Computed values

LaOI on ZrS2 | r2SCAN+rVV10 | interlayer binding energy per unit area: 11.4 meV/Å^2 | d_interlayer: 3.53 Å | interface dipole barrier: -0.106 eV
Fm-3m Ca(100) on C2/c Y2SiO5(11-1) | r2SCAN+rVV10 (remark: this method failed a lab check: work of separation) | separation work: 1.13 J m-2
CsS(011) [Immm] on top of CdAs2(100) [I4_122] | r2SCAN+rVV10 with HSE06 band edges | VBM of CsS relative to CdAs2: -0.489 eV | CBM of CsS relative to CdAs2: 1.30 eV
P212121 BaSiO3(001) on P-421m BaTe3(101), fit 2 | r2SCAN+rVV10 | separation work: 0.438 J m-2 | shortest nearest-neighbor distance across the interface: 2.56 Å | potential step due to the interface dipole: -1.22 eV